LAK with a full core hole on r2SCAN geometries gives an O atom (neighbours Ga at 1.81 Å (which has 4 O), Ga at 1.82 Å (4 O), Zn at 2.00 Å (4 O); 2.37 Å from the defect) at an O vacancy (charge +2; the missing O was bonded to 1 In, 1 Ga and 1 Zn; nearest metals Zn at 2.0 Å, In at 2.3 Å, Ga at 2.5 Å, Zn at 3.1 Å and In at 3.3 Å) in amorphous InGaZnO4 (cooled at 270 K/ps) (remark: such values missed their lab check; a learned potential made the glass) an O K-edge XAS onset shift vs. the same atom in the defect-free structure of 0.17 eV and a shift of the intensity-weighted mean energy of the O K-edge absorption vs. the same atom with the defect absent of 0.16 eV.